Calculated properties

Within r²SCAN, an O atom (bonded to 2 In and 1 Ga; 3.90 Å from the defect) at interstitial H (charge -1; as a hydroxyl; nearest metals In at 2.6 Å, In at 2.7 Å, In at 2.8 Å, In at 2.9 Å and In at 3.1 Å) in amorphous In-Ga oxide (In:Ga = 3:1) (remark: such values missed their lab check; a learned potential made the glass; it may ionize in a larger cell; metals trap two of the electrons, and in HSE06 such forms are almost never as stable as charge +1) is found to have a ¹⁷O quadrupolar coupling constant C_Q of 5.44 MHz and an electric-field-gradient (EFG) asymmetry η of 0.32.
Within r²SCAN, an O atom (bonded to 3 In; 2.81 Å from the defect) at an O vacancy holding one H (charge +1; as H on metal; the missing O was bonded to 3 In and 1 Zn; nearest metals Zn at 1.8 Å, In at 2.2 Å, In at 2.3 Å, In at 2.5 Å and In at 3.6 Å) in amorphous multicomponent oxide with In, Ga and Zn cations in a mole ratio of 5:1:3 (remark: not checked against measurements; a learned potential made the glass; without the cell's charged background, about 0.2 eV higher per unit of positive charge; with the core hole its sign may differ) is found to have an initial-state O 1s binding energy relative to the average for oxygen in the defect-free film of -0.78 eV and a change in the atom's initial-state O 1s binding energy on introducing the defect of 0.11 eV.
Within transition-state theory on rev-vdW-DF2//r2SCAN+rVV10, the reaction [C5H9O2]* + Ru(tmm)(CO)3 → [C5H9O2]Ru(tmm)(CO)2* + CO (Ru(tmm)(CO)3 = tricarbonyl(trimethylenemethane)ruthenium) at a full inhibitor layer of pivalic acid (bound by tBuCOOH + OH* → C5H9O2* + H2O; 2.8 per nm²), less one molecule per cell, on a-SiO₂ with a surface OH coverage of 4.1 per nm² (lateral cell area 1.45 nm², under 10 Pa of gas) (remark: not checked against measurements; an unconfirmed saddle; one patch of a glass that a learned potential made; the slab has a lower form; with estimated vibrations) is found to have an Arrhenius activation energy Ea with the adsorbed state as initial state, T = 250 °C of 1.75 eV, a decadic logarithm of the rate coefficient in s⁻¹ for reaction out of the adsorbed state at 250 °C of -4.0, a log10 of the rate constant of the reverse reaction in s⁻¹ at 250 °C of 11.1 and a base-10 logarithm of the reactive sticking coefficient, 250 °C of -16.5.
Within scalar-relativistic r2SCAN, an isolated system of one neutral helium atom and one neutral nickel atom (lowest unrestricted SCF solution located) (remark: spin-contaminated, so the true ground state's may differ) is found to have a number of unpaired electrons (nα − nβ) at r = 1.3 Å of 0.00 and a number of unpaired electrons (nα − nβ) at r = 1.4 Å of 0.00.
One HF molecule in amorphous Si4O5N2 (at one cell's bottleneck, in a ring of 6 Si, 1 N and 5 O atoms, centred 2.11 Å from the nearest atom of the undisturbed glass, closest contact H to O 1.55 Å) was studied in rev-vdW-DF2 on r2SCAN+rVV10 geometries (remark: not checked against measurements; a learned potential made the glass; for the intact gas, which may also react with the glass), where its activation energy for permeation, from the gas phase to the top of the easiest path through the glass equals 0.58 eV and its bottleneck energy of the easiest diffusion path through the glass, relative to the most stable site equals 1.09 eV.
zinc-doped ZrO₂, monoclinic P21/c polymorph, 9.38% cation-site substitution, 4.69% of O sites vacant as compensation (fully relaxed Zr₂₉Zn₃O₆₁ supercell, one special quasi-random structure) was studied in r²SCAN, where its mean static relative permittivity at constant strain equals 19.8, its lowest eigenvalue of the clamped static dielectric tensor equals 17.3, its intermediate principal static dielectric constant (strain-clamped) equals 20.9 and its highest principal static k value at fixed strain equals 21.3.
OH on Rh(111) with 7.9 preadsorbed O atoms per nm² (1.01 nm² surface supercell) was studied in optB88-vdW//rev-vdW-DF2 (remark: the same calculation in rev-vdW-DF2 missed its lab check on clean surfaces; the layer rearranges into a higher form than its reference, and a lower one may exist; the search may have missed a lower arrangement of the layer), where its ΔE_form (ref. H₂O(g) and H₂(g)) equals 0.73 eV and its ΔE_ads relative to the clean surface (positive = weaker adsorption) equals 0.78 eV.
An In atom (bonded to 6 O; 3.84 Å from the defect) at an O vacancy holding two H (charge +2; as one H on metal and a hydroxyl; the missing O was bonded to 2 In, 1 Ga and 1 Zn; nearest metals Ga at 1.7 Å, Zn at 2.2 Å, In at 2.3 Å, In at 2.3 Å and In at 3.7 Å) in amorphous InGaZnO4 (cooled at 270 K/ps) was studied in HSE06 on r2SCAN geometries (remark: such values missed their lab check, which had only other elements; a learned potential made the glass; the sign means little, as η is near 1), where its ¹¹⁵In nuclear quadrupole coupling constant (C_Q) equals -166 MHz.
trivalent germanium bonded to three other Ge atoms near the Ge(001)/GeO₂ interface (nitrided GeO₂) (distance from interface 1 into the Ge: 0.9 Å) was studied in HSE06 (remark: one site in one model; this method failed its lab check on Si and SiC), where its 0/-1 trap level above the germanium valence band edge equals 0.01 eV.
Al_n (n = 4) on O-precovered Ru(0001) (¼ ML O in hcp hollows, 2×2 periodicity) (lowest-energy geometry found, no chemical reaction with the support) was studied in PBEsol (remark: the same calculation in r2SCAN+rVV10 missed its lab check; a larger cell may hold a lower, longer shape; rests on an intact structure that is metastable against reacting with the surface), where its per-atom dissociation energy of the supported cluster into isolated adatoms equals 0.16 eV, its energy required to detach a single atom from the cluster onto the bare surface as an isolated adatom equals 0.27 eV, its energy per atom relative to the bulk metal equals -0.46 eV, its average binding energy per atom of the supported cluster, free-atom reference (positive = bound) equals 4.27 eV and its fragmentation energy into adsorbed clusters of 2 and 2 atoms equals 0.51 eV.
the surface step CH₃CHCH* + O* → CH₃CHC* + OH* on the (0001) face of cobalt was studied in rev-vdW-DF2 (remark: not checked against measurements), where its ΔEr (each adsorbed species calculated separately) equals 0.00 eV.
Within RPBE//rev-vdW-DF2, the reaction Ta(CH3)(NH)Cl2* → Ta(CH3)NCl2* + H* on N-terminated ε-TaN(10-11) (remark: the barrier may be far too high, as the path may not begin at the reactant's lowest pose) is found to have an activation barrier relative to the adsorbed reactant of 1.36 eV.
The (111) surface of CuAl (space group C2/m) (outer planes as cut: AlCu/Cu/Al2/Cu2 at depths of 0.0/0.3/1.1/1.4 Å, axes: 12.1 × 4.1 × 6.9 Å) was studied in rev-vdW-DF2 (remark: not checked against measurements), where its work function φ equals 4.61 eV.
the reaction AlH(dmap)* → Al(dmap)* + H* on Al/Ni-terminated NiAl(110) (dmap: 1-dimethylamino-2-propoxide) was studied in RPBE//rev-vdW-DF2 (remark: the top lies below the separated reactants or products), where its activation barrier relative to the adsorbed reactant equals -0.06 eV.
Within ωB97M-V//ωB97X-D3(BJ), the gas-phase dissociation Ni(EtCp)(OH)⁺ → Ni(OH) + EtCp⁺ (remark: not checked against measurements; spin-contaminated; a ground state's spin is unsure) is found to have a 0 K dissociation energy of 3.53 eV.
Within r²SCAN, an O atom (bonded to 2 In and 2 Ga; 4.00 Å from the defect) at interstitial H (charge -1; as a hydroxyl; nearest metals Ga at 2.4 Å, Ga at 2.4 Å, Ga at 2.4 Å, Ga at 2.5 Å and Ga at 2.8 Å) in amorphous In-Ga-Zn oxide (In:Ga:Zn = 1:4:1) (remark: not checked against measurements; a learned potential made the glass; it may ionize in a larger cell; metals trap two of the electrons, and in HSE06 such forms are almost never as stable as charge +1; without the cell's charged background, about 0.2 eV higher per unit of positive charge; with the core hole its sign may differ) is found to have an initial-state O 1s binding energy relative to the average for oxygen in the defect-free film of 0.70 eV and a change in the atom's initial-state O 1s binding energy on introducing the defect of 0.13 eV.
Within r2SCAN+rVV10, tetrakis(tert-butoxo)hafnium adsorbed on amorphous TiO2 with 4.1 OH per nm² (1.46 nm² cell) (remark: not checked against measurements; crowded by its periodic images; one patch of a glass that a learned potential made) is found to have a molecular adsorption energy (negative if bound) of -2.47 eV.
Within B2GP-PLYP-D3(BJ)//ωB97X-D3(BJ), the CF₂Cl⁺ + CF₃ + 2e⁻ channel in electron ionization of gas-phase C₂F₅Cl (parent molecule: chloropentafluoroethane) (remark: this method's mean absolute error is over its lab check's limit) is found to have a 0 K thermochemical limit for the reaction of 12.32 eV.
Carbon on the oxygen site (C_O) in baddeleyite-type hafnium dioxide (O site with Hf coordination number 4 and average bond distance 2.20 Å, supercell moment 0 μB for charge 0, 1 μB for charge -1) was studied in r²SCAN (remark: one charge is never the lowest (negative U); the spin is unsure; a lower electronic state was found; one vibration describes it poorly; from an extrapolated curve; such values missed their lab check), where its Huang–Rhys factor for lattice relaxation after the charge-state change 0 → -1, evaluated in charge state -1 equals 100.
Within HSE06, the vacancy–hydrogen complex (Vac_Zn–Hᵢ) in wurtzite zinc(II) oxide (space group P6₃mc) (charge q = +1, electron spin 1, symmetry ≈ Cs) is found to have a spin population summed over all H atoms of 0.00 electrons, a spin population summed over all O atoms of 1.96 electrons and a spin population summed over all Zn atoms of 0.04 electrons.
The reaction Si-OH + HCl → Si-Cl + H2O of one molecule with one Si-OH bond in amorphous SiO2 with one OH group to six Si (modelled as Si36O75H6) (at one 1.61 Å bond picked for a low transition state, with the attacked Si bonded to 4 O, and the leaving O to 1 H and 1 Si at an angle of 125° to the bond) was studied in transition-state theory on r2SCAN+rVV10 (remark: not checked against measurements; the glass is a bond-switching model; may be several orders of magnitude too high; the highest of 2 saddles; no tunnelling or back reaction), where its log₁₀ k (k in s⁻¹, from the reactant complex, 25 °C) equals -4.3 and its lg r at 25 °C (reaction frequency r per bond in s⁻¹, gas uptake equilibrated at 1 bar) equals -6.7.
Within rev-vdW-DF2//r2SCAN+rVV10, NF₃ adsorbate on a bare m-ZrO₂(1̄11) slab (coverage 0.75 per nm², reacted: split into NO (with O from the surface, unbound) and 3 × F (on Zr), 3 F-N bonds opened) (remark: not checked against measurements; other products may be lower) is found to have a reactive chemisorption energy, gas-phase reference (negative = exothermic) of -5.67 eV.
MnP-type iridium monosilicide was studied in r2SCAN + spin-orbit coupling (remark: not checked against measurements; the lattice has imaginary phonons at 295 K in one or more functionals), where its areal ballistic conductance for transport normal to the (111) plane equals 0.563 ×10¹⁵ S/m² and its average Sharvin conductance per unit area over all plane orientations equals 0.432 ×10¹⁵ S/m².
Iron at an interstitial site (Feᵢ) in beta-silicon nitride (q = +1, S = 3/2, n_def = 1×10²⁰ cm⁻³, without phonon–carrier scattering, orientational average) was studied in HSE06 (partly with r2SCAN force constants) + T-matrix and Boltzmann transport (remark: the same calculation in r2SCAN missed its lab check on dopants that give free carriers; the defect's scattering is probably a little low; leaves out scattering by the defect's spin or reorientation; this method makes the pure crystal's conductivity far too high), where its phonon thermal conductivity at 300 K including only the defect's force-constant perturbation and not its mass equals 181 W/m-K.